InGa2Al2As5 (I-4m2)
functional: revPBE
hole mass (harmonic mean over directions): 0.076 m_e

InGa3N4 (Cm), +1% biaxial strain in the (100) plane
functional: PBE
hole mass (harmonic mean over directions): 0.286 m_e
energy relative to the unstrained cell: 2.556 meV/atom
mean in-plane stress, positive in tension: 3.232 GPa

cubic Al4SbAs3 (P-43m), [001] axis strained uniaxially by +3%
functional: PBEsol+D3(BJ)
hole mass (harmonic mean over directions): 0.199 m_e
energy relative to the unstrained cell: 4.498 meV/atom
uniaxial stress, positive in tension: 2.111 GPa

orthorhombic W2S3Te (Imm2)
functional: optB88-vdW
hole mass (harmonic mean over directions): 1.348 m_e

rhombohedral HgZn4S3Se2 (R3m)
functional: PBE
hole mass (harmonic mean over directions): 0.330 m_e
shear modulus (Hill average): 20.15 GPa
Young's modulus (Hill average): 54.56 GPa
elastic constant C11: 90.54 GPa
elastic constant C12: 48.89 GPa

orthorhombic CsFeS2 (Immm)
functional: r2SCAN
hole mass (harmonic mean over directions): 1.329 m_e
largest spin moment on one atom: 3.267 μB

Bi2Te2Se, sheet, -0.75% biaxial strain in its plane
functional: r2SCAN
hole mass (harmonic mean over directions): 0.340 m_e
energy relative to the unstrained cell: 1.030 meV/atom
mean in-plane stress, positive in tension: -0.625 N/m

orthorhombic Cu2InGaO4 (Pnnm)
functional: BLYP
remark: doubtful: the gap is so narrow that the bands may be inverted
hole mass (harmonic mean over directions): 3.522 m_e